{"formula": "adsorbate-free (-111) face of monoclinic-phase HfO2", "case": "band of the skeletal bend at N bonded to two C and Hf (mixed with the skeletal bend at Hf bonded to N and six O; the lower in wavenumber of 2 such; one mode per cell) at the reacting site after the step SiMe2(NMe2)2 → SiMe2(NMe2)* + NMe2*, in-plane cell area of 1.3 nm²", "xc": "PBEsol", "remark": "not checked against measurements; the product may have lower forms; less sure, as it couples to atoms that were held; rough, from few k-points", "infrared intensity (per cell, summed over both in-plane directions) [km/mol]": 61}
{"formula": "Q³ α-cristobalite SiO2(101) surface (4.9 SiOH nm⁻²)", "case": "band of the rock of CH2 bonded to C and N (mixed with the rock of CH3 bonded to C; the 2nd highest in wavenumber of 3 such; one mode per cell) at the reacting site after the step O-H* + Hf(NEt2)4 → O-Hf(NEt2)3* + HNEt2, in-plane cell area of 1.6 nm²", "xc": "PBEsol", "remark": "not checked against measurements; the product may have lower forms; rough, from few k-points", "infrared intensity (per cell, summed over both in-plane directions) [km/mol]": 11}
{"formula": "β-Si3N4(0001) with 6.0 NH2 and 6.0 NH per nm²", "case": "band of the twist of NH2 bonded to two Si (mixed with the Mo-N stretch of N bonded to Mo and Si; one mode per cell) at the reacting site before the step N-MoF5* + NH3 → N-MoF4(NH2)* + HF (earlier: MoF6 binds at N-H and loses F as HF; one surface proton had also moved), 1.5 nm² cell", "xc": "r2SCAN+rVV10", "remark": "not checked against measurements", "infrared intensity (per cell, field normal to the surface) [km/mol]": 38}
{"formula": "amorphous InGaZnO4 with 6.9 OH per nm²", "case": "band of the symmetric C-H stretch of CH3 bonded to C (3 modes per cell) at the reacting site before the step O-SiH2(NHtBu)* + H2O → O-SiH2(OH)* + tBuNH2 (earlier: SiH2(NHtBu)2 binds at O-H and loses NHtBu as tBuNH2), 1.2 nm² cell", "xc": "PBEsol", "remark": "not checked against measurements; one small patch, and a learned potential made the glass", "infrared intensity (per cell, field normal to the surface) [km/mol]": 8.4}
{"formula": "adsorbate-free Si(001)-(2x1)", "case": "band of the Si-H stretch of SiH bonded to three Si (one mode per cell) at the reacting site after the step Ge2H6(g) → Ge2H5* + H* (at neighbouring atoms of two dimers in one row (bare Si and bare Ge)), in-plane cell area of 2.4 nm²", "xc": "PBEsol", "remark": "not checked against measurements; the product may have lower forms", "infrared intensity (per cell, field normal to the surface) [km/mol]": 13}
{"formula": "Cu(100) (clean)", "case": "band of the antisymmetric N-C stretch of CH3 bonded to N (mixed with the rock of CH3 bonded to N; one mode per cell) at the reacting site after the step SiMe3(NMe2) → SiMe3* + NMe2*, in-plane cell area of 1.0 nm²", "xc": "PBEsol", "remark": "not checked against measurements; the product may have lower forms", "infrared intensity (per cell, field normal to the surface) [km/mol]": 0.0}
{"formula": "Mo(110) (clean)", "case": "band of the symmetric Mo-O stretch of O bonded to C and two Mo (mixed with the skeletal bend at O bonded to C and two Mo; one mode per cell) at the reacting site after the step OMe* → H2C=O* + H* (earlier: OMe is adsorbed alone), in-plane cell area of 1.1 nm²", "xc": "r2SCAN+rVV10", "remark": "not checked against measurements; the product may have lower forms", "infrared intensity (per cell, field normal to the surface) [km/mol]": 4.2}